According to r²SCAN, ScCu3Al2 in #191 has a density of 5.42 g/cm³, a cohesive energy of 4.16 eV/atom and a states at Fermi level of 0.437 per eV per atom.
According to r²SCAN, a neutral Pt vacancy (V_Pt) in Pt3Cd7 in #44 has a change of the net moment by a vacancy of 0.00 μB.
At the r²SCAN level, Sc4Ir7As6 (111) in #229 shows an adsorption energy of whole CH4 in r2SCAN of -0.24 eV.
At the HSE level, RbNa2As in Pmmn shows a theoretical band gap of 0.62 eV.
At the r²SCAN level, NaV3N4 (01-12) in #164 shows a work function of 4.06 eV.
According to RPBE, Pb2MgZn7Sn2O8 (001) in #1 (remark: relaxed again to a volume 11% larger than its try's) has an adsorption energy of OH by RPBE of 0.37 eV.
At the r²SCAN level, Nd28C2O41 in #2 shows a bulk modulus of 129 GPa.
At the r²SCAN level, La4Y8Ni8Cu4Si20SeS3 in #25 shows a density of 5.47 g/cm³, an energy above competing phases of 38 meV/atom, a cohesive energy of 5.28 eV/atom and a states at Fermi level of 0.23 per eV per atom.